Computed values

IrCo5Al6 (Cmmm); DFT-HSE06; volume: 11.5 Å³ per atom
TaTi2S2Se4 (Cm); rVV10; volume: 21.8 Å³ per atom
monoclinic In2VF6 (C2/m, no. 12), ferromagnetic (010) sheets with alternating magnetization; BLYP; theoretical band gap: 0.15 eV
rhombohedral MnCu2TeO6 (R3, no. 146), (0001) plane strained biaxially by -0.75%; MS-PBEl; theoretical band gap: 0.00 eV
monoclinic InGaB2As4 (Cm, no. 8), at 10 GPa; DFT-r2SCAN; onset of strong absorption (10 per μm): 2.542 eV; reflectance at 589 nm: 34.30 %; refractive index at 589 nm: 3.819; refractive index at 193 nm: 1.841; extinction coefficient at 193 nm: 3.069
AgRh2CoAl4 (R-3m); GAM; density of states within about 0.2 eV of the Fermi level: 0.528 states/eV per atom
cubic LaAlF6 (Fm-3m, no. 225), uniaxial [110] strain of -2%; DFT-PBEsol; theoretical band gap: 6.80 eV
tetragonal Pt4NiAg (P4/mmm, no. 123), ferromagnetic configuration; AM05 (remark: doubtful: it includes the strain energy of another functional's geometry); formation energy: -0.01 eV per atom